We ran r2SCAN meta-GGA on LuSb2O4Cl (space group No. 123) (biaxially strained by +2.4% in the (100) plane) and found that its energy relative to the unstrained cell is 6.772 meV/atom and its mean in-plane stress, positive in tension is 2.861 GPa. When La2Zn2PSbO2 (space group No. 99) (uniaxially strained by +1.5% along [100]) is calculated with GAM, the energy relative to the unstrained cell is 1.347 meV/atom and the uniaxial stress, positive in tension is 1.684 GPa. We ran PET-OMat-S (machine-learned potential) on KGdTe2 (space group R-3m) (-0.8% uniaxial strain along [0001]) and found that its energy relative to the unstrained cell is 0.244 meV/atom and its uniaxial stress, positive in tension is -0.255 GPa. We ran vdW-DF3-opt2 on Al2O3 (aluminum(III) oxide) (space group No. 160) (biaxially strained by +1.5% in the (0001) plane) and found that its energy relative to the unstrained cell is 6.738 meV/atom and its mean in-plane stress, positive in tension is 7.642 GPa. When ordered Zn0.5Cd0.5P2 (space group No. 7) (+4.5% [010]/[001] shear strain) is calculated with r2SCAN meta-GGA, the energy relative to the unstrained cell is 5.165 meV/atom and the shear stress is 1.711 GPa. We ran r2SCAN+SOC on AgLi2LaP2 (space group P-3m1) (-1.5% uniaxial strain along [0001]) and found that its energy relative to the unstrained cell is 1.551 meV/atom and its uniaxial stress, positive in tension is -1.826 GPa. We ran SOGGA11 on Ti4Ni4In2BiSb (space group No. 82) (biaxially strained by -0.5% in the (001) plane) and found that its energy relative to the unstrained cell is 0.835 meV/atom and its mean in-plane stress, positive in tension is -1.059 GPa. We ran MACE-MPA-0 (machine-learned potential) on ordered Hf1.5Ti0.5Pd (space group No. 99) (biaxially strained by -0.8% in the (001) plane) and found that its energy relative to the unstrained cell is 0.847 meV/atom and its mean in-plane stress, positive in tension is -0.914 GPa. We ran rigid-ion Morse (force field) on SrTiO3 (space group R-3) (+3% biaxial strain in the (10-10) plane) and found that its energy relative to the unstrained cell is 15.89 meV/atom and its mean in-plane stress, positive in tension is 5.906 GPa. We ran SevenNet-0 (machine-learned potential) on open-framework elemental silicon (Si24) (biaxially strained by +1% in the (010) plane) and found that its energy relative to the unstrained cell is 1.556 meV/atom and its mean in-plane stress, positive in tension is 1.127 GPa. When InAl2NAs2 (space group No. 44) (biaxially strained by -1.5% in the (100) plane) is calculated with r2SCAN+SOC, the energy relative to the unstrained cell is 5.338 meV/atom and the mean in-plane stress, positive in tension is -2.921 GPa. When Sc6WO12 (space group No. 148) (+3.6% [1-100]/[0001] shear strain) is calculated with SevenNet-0 (machine-learned potential), the energy relative to the unstrained cell is 3.844 meV/atom and the shear stress is 2.920 GPa. We ran BEEF-vdW on TlAsF6 (thallium(I) hexafluoroarsenate) (space group No. 148) (biaxially strained by +1.5% in the (11-20) plane) and found that its energy relative to the unstrained cell is 0.096 meV/atom and its mean in-plane stress, positive in tension is 0.398 GPa. We ran MEAM (force field) on zinc-blende aluminium nitride (uniaxially strained by -3% along [110]) and found that its energy relative to the unstrained cell is 6.530 meV/atom and its uniaxial stress, positive in tension is -7.041 GPa. We ran GFN1-xTB (tight binding) on ordered Ga0.75Al0.25N (space group No. 160) (uniaxially strained by -0.8% along [11-20]) and found that its energy relative to the unstrained cell is 0.369 meV/atom and its uniaxial stress, positive in tension is -1.156 GPa. We ran TM on TiNiGe (space group No. 62) (biaxially strained by +1.5% in the (001) plane) and found that its energy relative to the unstrained cell is 5.552 meV/atom and its mean in-plane stress, positive in tension is 4.535 GPa.